DFT results

1. γ-TiH [P42/mmc]: DFT (r2SCAN) magnetic moment per atom 0.0 Bohr magnetons per atom
2. lithium calcium arsenide LiCaAs [Pnma]: vdW-DF-cx magnetic moment per atom 0.0 Bohr magnetons per atom
3. radium titanium oxide RaTi2O5 [C2]: DFT (r2SCAN) magnetic moment per atom 0.0 Bohr magnetons per atom
4. NaMgScWO6 [P21]: DFT (r2SCAN) magnetic moment per atom 0.0 Bohr magnetons per atom
5. strontium nickel copper phosphide Sr3Ni4Cu2P6 [Immm]: DFT (r2SCAN) magnetic moment per atom 0.0 Bohr magnetons per atom
6. mercury indium selenide HgIn2Se3 [R3m]: r2SCAN+rVV10 magnetic moment per atom 0.0 Bohr magnetons per atom
7. Nd2SBr2 [R-3m]: rev-vdW-DF2 (remark: 4f moments left out) magnetic moment per atom 0.0 Bohr magnetons per atom
8. Al2SbP [I-42d]: r2SCAN+rVV10 magnetic moment per atom 0.0 Bohr magnetons per atom
9. SrBi2 intermetallic [C2/m]: r2SCAN+rVV10 magnetic moment per atom 0.0 Bohr magnetons per atom
10. calcium gallium phosphide CaGa2P2 [P63/mmc]: rev-vdW-DF2 magnetic moment per atom 0.0 Bohr magnetons per atom
11. YAgIn2 intermetallic [Cmcm]: DFT (r2SCAN) magnetic moment per atom 0.0 Bohr magnetons per atom
12. Au4In3Pb3 intermetallic [P3m1]: DFT (r2SCAN) magnetic moment per atom 0.0 Bohr magnetons per atom